We ran HISS on LiAgAlGaS4 (space group I-4) (remark: doubtful: it includes the strain energy of another functional's geometry) and found that its formation energy referenced to the I-42m phases of LiAgAl2S4 and LiAgGa2S4 is 0.634 meV/atom.